DFT results

p(2×2) asymmetric-dimer reconstruction of clean Ge(100), surface Ge atom (bonded to 3 Ge, and to N of the adsorbate; 0.6 Å below the adsorbate-free surface's top heavy atom) beside the adsorbed product of the step SiH(NMe2)3 → SiH(NMe2)2* + NMe2*, adsorbate coverage of 0.78 per nm² / HSE06 ΔSCF on r2SCAN+rVV10 geometries (remark: its lab check passed, but had no case like this; a 3p hole stands in for the 3d one; the product may have lower forms) / core-level Ge 3d5/2 binding energy (from the vacuum level of the adsorbate-free surface, calibrated to one measured line) 34.34 eV / core-level Ge 3d5/2 binding-energy shift (relative to the substrate's own line) 0.52 eV